Simulation summary

crystal	system	functional	remark	segregation energy from a substitutional site in bulk CoSi (negative if bound) (most stable site) [eV]
Si substituting for Co at the coincidence interface of B20 CoSi(001) with Ta-terminated WC-type TaN(0001)	interface area per antisite atom 1.54 nm², commensurate at 8:21 surface cells, 0° twist, TaN strains -0.5% / -1.5%	DFT-PBEsol	not checked against measurements; an idealized interface, with no sites tried inside the TaN; the interface was relaxed in a higher electronic state	-1.97